DFT results

Within DD-PBE0 on HSE06 geometries, the As_N–Mn_Ga pair in hexagonal gallium nitride (charge -1, spin 5/2, about C3v symmetry, nucleus: Ga with 4 N at 1.90 to 1.99 Å, 2.84 Å from the atom with the most spin, mean of 3 alike) is found to have a ⁶⁹Ga nuclear quadrupole coupling eQV_zz/h of 9.43 MHz and a net spin within the atom's Voronoi cell of 0.008 electrons.